First-principles data

dhcp Pd was studied in r2SCAN (remark: without LO-TO splitting), where its highest Γ-point phonon frequency equals 220 1/cm.
tetragonal AgGaS₂ (+0.75% [001] uniaxial strain) was studied in N12, where its lowest Γ-point phonon frequency excluding acoustic modes (imaginary reported as negative) equals 42.59 1/cm, its mean electronic dielectric constant ε∞ equals 6.356 and its n∞ (orientational average) equals 2.521. Measurements on unstrained AgGaS2 (chalcopyrite, I-42d) find an electronic permittivity of 5.7 and a refractive index of 2.32.
In₂Ga₃NAs₄ (space group R3m) was studied in PBEsol, where its lowest Γ-point phonon frequency excluding acoustic modes (imaginary reported as negative) equals 34.50 1/cm.
Within r²SCAN+D3(BJ)-ATM, Mg₂Hg₂ZnS₅ (space group Cm) (remark: doubtful) is found to have an orientationally averaged effective hole mass (harmonic average) of 0.482 m0.